* Ba2PtZn (Amm2): PBEsol (remark: without LO-TO splitting) highest optical phonon frequency at Γ 168 cm^-1
* CaScRh2 (P4/mmm), on the lattice of CaYRh2: HSE03+SOC calculated band gap 0.0 eV
* HfNiSi4 (R-3m), on the lattice of TiNiSi4: PBEsol (remark: doubtful: the average over energy may be far from the value at the Fermi level itself, and can even change the other way) DOS near EF (about ±0.2 eV) 0.292 states/eV per atom
* Mg2CdZnO4 (P-4m2), +2% biaxial strain in the (001) plane: HSE06 calculated minimum direct energy gap 2.928 eV
* SrPtAs (P-6m2): OFR2 (remark: doubtful: it includes the strain energy of another functional's geometry) relative total energy (P63/mmc phase taken as zero) -4.55 meV per atom
* K4HCl2Br (P2/m): PBEsol isotropic shear modulus μ (Hill approximation) 9.13 GPa, Young's modulus (Voigt–Reuss–Hill average) 23.07 GPa, polycrystalline Poisson's ratio ν (Hill average) 0.263, polycrystalline longitudinal sound velocity 3.668 km s⁻¹, polycrystalline shear wave velocity 2.079 km s⁻¹
* CoGaS (Pmn21), on the lattice of IrGaS: PBEsol+DMFT largest screened d-shell local moment in the paramagnetic phase 0.340 μ_B, largest instantaneous d-shell moment m_inst 1.473 μ_B, quasiparticle mass enhancement 1/Z 1.455
* InB3P3Sb (P3m1): HSE06 incompressibility 109 GPa